Calculations on the (110) tetragonal CrNi5 surface [P4/mmm] (5.2 Å thick) with MEAM (force field) yield a surface energy per unit area of 1.94 J m⁻².
With HSEsol, we obtain for the (10-10) trigonal SrPt2CuSi2 surface [P-3m1] (14.4 Å thick) (remark: doubtful: it includes the strain energy of another functional's geometry) a surface energy per unit area of 1.81 J m⁻².
Calculations on the (110) surface of Sc3MoN4 [P2/c] (7.9 Å film) with HSE06 (remark: doubtful: it includes the strain energy of another functional's geometry) yield a surface energy per unit area of 2.07 J m⁻².
With r2SCAN, we obtain for the (110) orthorhombic LaAu2 surface [Imma] (9.8 Å thick) a surface energy per unit area of 1.01 J m⁻².
Calculations on the (11-20) rhombohedral Sc2Pd3Sn2 surface [R3m] (4.5 Å thick) with PET-OMat-S (machine-learned potential) yield a surface energy per unit area of 1.04 J m⁻².
Calculations on the (10-10) trigonal Ti3TaSn2 surface [P-3m1] (4.0 Å thick) with r2SCAN yield a surface energy per unit area of 1.77 J m⁻².
Calculations on the (010) surface of Al5P4Sb [Cm] (5.9 Å film) with r2SCAN yield a surface energy per unit area of 0.95 J m⁻².
With PET-MAD-S 1.6 (machine-learned potential), we obtain for the (11-20) rhombohedral KLaSSe surface [R3m] (6.5 Å thick) a surface energy per unit area of 0.78 J m⁻².
With SevenNet-l3i5+D3(BJ) (machine-learned potential), we obtain for the (100) surface of K2Sn3Te5 [C2/m] (6.8 Å film) a surface energy per unit area of 0.28 J m⁻².
Calculations on the (110) tetragonal ordered Ta0.5Nb0.5W surface [P4/mmm] (9.1 Å thick) with PBEsol yield a surface energy per unit area of 3.04 J m⁻².
With r2SCAN, we obtain for the (10-10) surface of NbCu2 [P63/mmc] (12.5 Å film) a surface energy per unit area of 2.05 J m⁻².
Calculations on the (010) monoclinic MgCd2STe2 surface [Cm] (8.8 Å thick) with r2SCAN yield a surface energy per unit area of 0.32 J m⁻².